Computed values

Formula & Symmetry & System & Functional & Remark & E_surf [J/m^2] \\
\hline
Bi2MgTiO6 & R3 & (01-15) surface & r²SCAN & - & 0.93 \\
tetragonal BaCN2 (100) & - & - & r2SCAN+rVV10 & - & 0.77 \\
ε-W2C (10-10) & - & - & r²SCAN & - & 3.16 \\
Ba2CdB6O12 (0001) & R-3 & - & r2SCAN+rVV10 & - & 0.65 \\
SrSF (001) & I4/mmm & - & r²SCAN & - & 1.03 \\
LiBaPdGe (100) & P21/m & - & GGA-PBE & - & 0.47 \\
Nb5Si3 (112) & I4/mcm & - & GGA-PBE & - & 2.26 \\
CsCl-type TiTc (210) & - & - & GGA-PBE & - & 2.66 \\
Dy2S3 & Pnma & (201) surface & r²SCAN & may be polar & 0.84 \\
CsThRu4As4 & P4/mmm & (001) surface & GGA-PBE & - & 0.25 \\
rock-salt SrO & Fm-3m & (100) surface & r²SCAN & - & 0.62 \\
NiAs-type ScTe & P63/mmc & (20-21) surface & r2SCAN+rVV10 & - & 0.91 \\